{"compound": "Ho2O2(SO4)", "space_group": "C2/c, No. 15", "method": "DFT (r2SCAN)", "rms displacement at 298 K (O, a) [Å]": 0.093, "rms displacement at 298 K (O, b) [Å]": 0.085, "rms displacement at 298 K (O, c) [Å]": 0.084}
{"compound": "BaGa2B2O7", "space_group": "Cmcm, No. 63", "method": "DFT (r2SCAN)", "electronic permittivity": 3.05, "ionic permittivity": 5.10, "refractive index": 1.75, "birefringence": 0.080, "reflectance below the gap": 0.074, "electronic polarisability [Å³ per formula unit]": 14.4}
{"compound": "AgIn4SbSe8", "space_group": "R3m, No. 160", "method": "r2SCAN+rVV10", "rms displacement at 298 K (Ag, c) [Å]": 0.161, "rms displacement at 298 K (Ag, perpendicular to c) [Å]": 0.165, "rms displacement at 298 K (In, c) [Å]": 0.158, "rms displacement at 298 K (In, perpendicular to c) [Å]": 0.136, "rms displacement at 298 K (Sb, c) [Å]": 0.121, "rms displacement at 298 K (Sb, perpendicular to c) [Å]": 0.148}
{"compound": "Sc5Ge4", "space_group": "Pnma, No. 62", "system": "600 K", "method": "DFT (r2SCAN)", "remark": "metallic, and in good metals electrons carry most of the heat; by PBEsol, their part is 4.6 W/(m K) at 300 K; the lattice part leaves out scattering by electrons, so may be too high", "lattice thermal conductivity [W/(m K)]": 1.4, "isotopically pure lattice thermal conductivity [W/(m K)]": 1.4, "lattice thermal conductivity in 100 nm grains [W/(m K)]": 1.3, "lattice thermal diffusivity [mm²/s]": 0.68, "isochoric heat capacity [MJ/(m³ K)]": 2.06, "heat capacity weighted anharmonic linewidth percent of frequency": 2.2}
{"compound": "rock-salt ThSe", "method": "PBEsol + spin-orbit coupling", "phonon-limited resistivity at 300 K [μΩ cm]": 14.0}
{"compound": "MoO2(NO3)2", "space_group": "P21/c", "method": "r2SCAN+rVV10 and r2SCAN", "strongest infrared line [cm-1]": 1641, "strongest infrared line's intensity [km/mol]": 1867, "total infrared intensity [km/mol]": 6130, "highest polar longitudinal frequency [cm-1]": 1712}
{"compound": "In2IrO6", "space_group": "Pnnm, No. 58", "method": "hybrid DFT (HSE06)", "electronic permittivity": 6.34, "refractive index": 2.52, "birefringence": 0.765, "reflectance below the gap": 0.186, "electronic polarisability [Å³ per formula unit]": 18.2}
{"compound": "Ca6Ge2NF", "space_group": "Fm-3m, No. 225", "method": "r2SCAN + spin-orbit coupling", "remark": "The undoped crystal's own electrons and holes change the coefficient by 10 μV/K or more up to 10¹⁸ per cm³ at 600 K and up to 10¹⁹ at 900 K, and the second set's often at heavier doping and lower temperature too. Those values hang on the gap, and on giving electrons and holes the same relaxation time. r2SCAN usually makes a gap too narrow. HSE06 gives these bands a gap of 0.66 eV", "undoped Seebeck coefficient with scattering by density of states (300 K) [μV/K]": 64, "undoped Seebeck coefficient with scattering by density of states (600 K) [μV/K]": 25, "undoped Seebeck coefficient with scattering by density of states (900 K) [μV/K]": 10}
{"compound": "SrNi2O4", "space_group": "P21/m, No. 11", "system": "300 K", "method": "r2SCAN+U", "frequency below which heat is carried in 100 nm grains (50%) [cm-1]": 101, "frequency below which heat is carried in 100 nm grains (90%) [cm-1]": 278}
{"compound": "Na2ThF6", "space_group": "P321", "system": "holes", "method": "HSE06 + spin-orbit coupling", "Seebeck coefficient at 300 K (doping 1e+18 per cm³) [μV/K]": 755, "Seebeck coefficient at 300 K (doping 1e+19 per cm³) [μV/K]": 557, "Seebeck coefficient at 300 K (doping 1e+20 per cm³) [μV/K]": 358, "Seebeck coefficient at 300 K (doping 1e+21 per cm³) [μV/K]": 162}
{"compound": "BiFe2ScO6", "space_group": "R3, No. 146", "method": "r2SCAN+U", "mean phonon frequency (Bi) [cm-1]": 100, "mean phonon frequency (Fe) [cm-1]": 245, "mean phonon frequency (Sc) [cm-1]": 262, "mean phonon frequency (O) [cm-1]": 395}
{"compound": "ferroelectric LiNbO3", "system": "holes", "method": "HSE06 + spin-orbit coupling", "Seebeck coefficient at 900 K (doping 1e+18 per cm³) [μV/K]": 907, "Seebeck coefficient at 900 K (doping 1e+19 per cm³) [μV/K]": 708, "Seebeck coefficient at 900 K (doping 1e+20 per cm³) [μV/K]": 510, "Seebeck coefficient at 900 K (doping 1e+21 per cm³) [μV/K]": 314}
{"compound": "Mg4HgS5", "space_group": "R3m, No. 160", "method": "DFT (r2SCAN)", "refractive indices for light polarised (across c)": 2.137, "refractive indices for light polarised (along c)": 2.068}
{"compound": "C6H6N4O3Pb", "space_group": "P-1", "system": "holes", "method": "HSE06 + spin-orbit coupling", "Seebeck coefficient at 600 K (doping 1e+18 per cm³) [μV/K]": 749, "Seebeck coefficient at 600 K (doping 1e+19 per cm³) [μV/K]": 550, "Seebeck coefficient at 600 K (doping 1e+20 per cm³) [μV/K]": 351, "Seebeck coefficient at 600 K (doping 1e+21 per cm³) [μV/K]": 147}
{"compound": "PdGeS3", "space_group": "C2/m, No. 12", "system": "holes", "method": "r2SCAN + spin-orbit coupling", "remark": "The undoped crystal's own electrons and holes change the coefficient by 10 μV/K or more up to 10¹⁸ per cm³ at 900 K, and the second set's often at heavier doping and lower temperature too. Those values hang on the gap, and on giving electrons and holes the same relaxation time. r2SCAN usually makes a gap too narrow. HSE06 gives these bands a gap of 2.22 eV", "Seebeck coefficient at 300 K (doping 1e+18 per cm³) [μV/K]": 557, "Seebeck coefficient at 300 K (doping 1e+19 per cm³) [μV/K]": 360, "Seebeck coefficient at 300 K (doping 1e+20 per cm³) [μV/K]": 176, "Seebeck coefficient at 300 K (doping 1e+21 per cm³) [μV/K]": 69}
{"compound": "SrAuO2", "space_group": "C2/m, No. 12", "method": "DFT (r2SCAN)", "electronic permittivity": 5.79, "ionic permittivity": 8.05, "refractive index": 2.41, "birefringence": 0.484, "reflectance below the gap": 0.171, "electronic polarisability [Å³ per formula unit]": 9.29}
{"compound": "CdZnS2", "space_group": "Cm, No. 8", "method": "DFT (r2SCAN)", "highest polar longitudinal frequency [cm-1]": 331}
{"compound": "Tl2O", "space_group": "R-3m, No. 166", "method": "r2SCAN+rVV10 and r2SCAN", "strongest Raman line [cm-1]": 112, "strongest Raman line percent of area": 62, "strongest Raman line efficiency [×10⁻⁹ per cm per sr]": 6000, "total Raman efficiency [×10⁻⁹ per cm per sr]": 9700, "mean electronic permittivity": 12.42}
{"compound": "Mn3PtS8", "space_group": "R-3m, No. 166", "system": "600 K", "method": "r2SCAN+rVV10", "median free path (heat carriers) [nm]": 63, "median speed (heat carriers) [km/s]": 2.8, "median lifetime (heat carriers) [ps]": 17}
{"compound": "Mg2InPN4", "space_group": "Pmn21, No. 31", "system": "holes", "method": "r2SCAN + spin-orbit coupling", "Seebeck coefficient at 600 K (doping 1e+18 per cm³) [μV/K]": 736, "Seebeck coefficient at 600 K (doping 1e+19 per cm³) [μV/K]": 538, "Seebeck coefficient at 600 K (doping 1e+20 per cm³) [μV/K]": 340, "Seebeck coefficient at 600 K (doping 1e+21 per cm³) [μV/K]": 147}
{"compound": "CH3LiO3", "space_group": "Pna21", "method": "hybrid DFT (HSE06)", "electronic permittivity": 2.13, "refractive index": 1.46, "birefringence": 0.155, "reflectance below the gap": 0.035, "electronic polarisability [Å³ per formula unit]": 4.80}
{"compound": "Mg3ZnTe4", "space_group": "P-43m, No. 215", "method": "r2SCAN+rVV10", "remark": "without LO-TO splitting", "highest zone-center phonon frequency [cm-1]": 279}
{"compound": "YAl7N8", "space_group": "Cm, No. 8", "method": "DFT (r2SCAN)", "highest polar longitudinal frequency [cm-1]": 878}
{"compound": "Mg2AlCr3S8", "space_group": "R-3m, No. 166", "method": "DFT (r2SCAN)", "highest phonon frequency [cm-1]": 437, "highest longitudinal phonon frequency at gamma [cm-1]": 421, "mean phonon frequency [cm-1]": 261, "Debye temperature of the mean phonon frequency [K]": 501, "widest phonon gap [cm-1]": 0, "zero point energy [meV/atom]": 48.5}